Computed values

The (10-10) surface plane of AlInO3 in P63/mmc (8.5 Å thick) was studied in PBEsol+D3, where its CBM depth below vacuum equals 4.48 eV.

The (010) surface of HfZrO4 in P21/m (5.4 Å film) was studied in DFT-PBE, where its CBM depth below vacuum equals 2.52 eV.

The (001) surface plane of rock-salt PbS (17.7 Å thick) was studied in DFT-PBEsol, where its CBM depth below vacuum equals 3.54 eV. As measured, PbS (Fm-3m) has an electron affinity of 4.6 eV (300 K).

A sheet of BrCrS in Pmmn (1-layer) was studied in DFT (LDA), where its CBM depth below vacuum equals 5.76 eV.

The (0001) surface of ilmenite NiTiO3 in R-3 (4.5 Å film) was studied in DFT-r2SCAN (remark: not the ground state), where its CBM depth below vacuum equals 1.92 eV.

Within HSE06@PBE, a sheet of PtSTe (remark: doubtful) is found to have a CBM depth below vacuum of 5.16 eV.

The (010) surface plane of AlGa2Sb3 in Imm2 (19.5 Å thick) was studied in DFT-r2SCAN, where its CBM depth below vacuum equals 4.08 eV.

Within HSE06@PBE, a neutral Mo-on-S antisite in a sheet of MoS2 (36-atom cell) (remark: doubtful) is found to have a CBM depth below vacuum of 3.91 eV.